amorphous Ta2O5 with 4.7 OH per nm², reaction O-H* + Ru(C6H6)(chd) → O-Ru(chd)(C6H6·H)* (Ru(C6H6)(chd) = (benzene)(1,3-cyclohexadiene)ruthenium), 1.27 nm² cell, gas at 10 Pa | transition-state theory on optB88-vdW//r2SCAN+rVV10 (remark: r2SCAN+rVV10 missed its lab check on sticking probabilities; a lower path may exist; one patch of a glass that a learned potential made; the slab has a lower form; with estimated vibrations) | lg(k/s⁻¹) for the reaction starting from the adsorbed state, 250 °C 0.2